MgZn2O3 (P3m1), neutral Mg vacancy (site 1 of 2), 36-atom cell by PBEsol → mean outward shift of the defect site's first shell of neighbours 0.225 Å, largest shift of a host atom 0.252 Å
ordered Al₀.₂₅Ga₀.₇₅ (Pm-3m) by revPBE (remark: doubtful: it includes the strain energy of another functional's geometry) → energy of mixing from Al and Ga in the Fm-3m structure 38.88 meV/atom
ZrO2 (Pca21), (100) surface, 7.9 Å film by PBEsol → ionization potential 7.34 eV
Zr2Sn2S4Te3Se, sheet by revPBE → formation energy -0.77 eV/atom
MnBiSbTe₄ (R3m) by PBE+D3(BJ) → volume 29.8 Å³/atom
ordered SiSe₀.₅S₁.₅ (C2) by PBE+D3 → electron effective mass 0.50 m_e
Sc3InAl2N6 (P3m1), neutral Al vacancy (site 2 of 2), 48-atom cell, from the pure elements by PBEsol → formation energy 7.35 eV
Co₃NiCu₂ (C2/m) by PBE → volume 11.2 Å³/atom
WVO4 (P-6m2), As substituting for O (next to 3 W), 1 in 16 by r2SCAN (remark: doubtful: it includes the strain energy of another functional's geometry) → substitution energy 4.77 eV
CsRbZrF₆ (P3m1) by PBEsol → volume 18.3 Å³/atom
ordered Li₂S₀.₅Se₀.₅ (R-3m), substitutional As impurity at the S site, doped with 25% arsenic by PBE → calculated widest gap near the Fermi level 1.937 eV, calculated gap between filled and empty levels 0.000 eV
GeBrI (P3m1), two-dimensional (2D) nanosheet, 3 layers thick by HSE06@PBE → calculated band gap 2.30 eV
(10-10) AlInO₃ surface (P6₃/mmc), 11.3 Å thick by r2SCAN → ionization potential 5.74 eV
ZrTa₂C₃ (P-3m1), substitutional vanadium impurity at the Zr site, on 1 of 4 sublattice sites by SevenNet-0 (machine-learned potential) → substitution energy 1.87 eV
(0 0 1) rock-salt YAs surface, 5.7 Å thick by WC → density of states within about 0.2 eV of the Fermi level 0.045 states/eV per atom
Y2Sc2InN5 (C2/m), neutral Sc-on-Y antisite, 30-atom cell, from the pure elements by PBEsol → formation energy -0.33 eV